low-density amorphous structure of InGaZnO₄ at 5.24 grams per cubic centimetre, O atom (bonded to 1 In and 3 Zn; 3.10 Å from the defect) at an O vacancy holding two H (charge 0; as two H on metals; the missing O was bonded to 2 In and 2 Zn; nearest metals Zn at 2.1 Å, In at 2.2 Å, Zn at 2.6 Å, In at 3.2 Å and Ga at 3.4 Å) by r2SCAN meta-GGA (remark: such values missed their lab check; a learned potential made the glass; includes a lasting rearrangement of the glass) → oxygen-17 quadrupolar coupling C_Q 2.03 MHz, quadrupolar asymmetry parameter ηQ 0.83